Simulation summary

| compound | symmetry | case | method | remark | result |
|---|---|---|---|---|---|
| GaN, doped with 10^16.6 cm⁻³ Mg, grown at 1400 °C with anion share 1 | - | - | VASP (PBEsol with hybrid band edges) | - | EA − EV 0.529 eV |
| SiC: 4H-SiC with 2 C added, structure 8611a7 | - | - | Our DFT code (PBEsol) | - | energy relative to the starting structure -4.60 eV |
| TiP2 | I4/mcm | - | GGA-PBEsol | - | total magnetic moment per atom 0.0 μ_B/atom |
| Cs2Pd2Pt | P-3m1, #164 | (0001) facet | r²SCAN | - | E_surf 0.1 J/m2 |
| Pd2Pt2Te | Cmcm, #63 | - | r²SCAN | the magnetic order is undecided | maximum on-site magnetic moment 0.13 Bohr magnetons; saturation magnetisation μ_0M_s 0.02 T; Fermi-level spin polarization magnitude 2 %; energy of the lowest non-ferromagnetic order relative to the ferromagnetic state -0.1 meV per magnetic atom |
| TaOF3 | Cmcm, #63 | - | r²SCAN | - | formation energy from the elements -3.4 eV atom⁻¹ |
| SrCd2Br6 | C2/m, #12 | (001) facet | r2SCAN+rVV10 | - | depth of the conduction band minimum below the vacuum level in semilocal DFT 4.08 eV; semi-local DFT ionization potential (IP) 7.57 eV |
| Na-doped SnSe (10^18.8 cm⁻³) grown at 400 °C with an anion share of 1 | - | - | VASP (PBEsol with hybrid band edges) | in holes, at the solubility limit | doping limit in cm⁻³ (log10) 19.78 |